Calculated properties

Compound; System; Functional; Nearest surface Ru distance from adsorbate C [Å]; Maximum C–C bond distance in the adsorbate [Å]; Longest intra-adsorbate Ru-C bond length [Å]
Ru(PhEt)(chd) adsorbed on Ru(10-11); PhEt: ethylbenzene, chd: 1,3-cyclohexadiene; rev-vdW-DF2; 2.20; 1.54; 2.33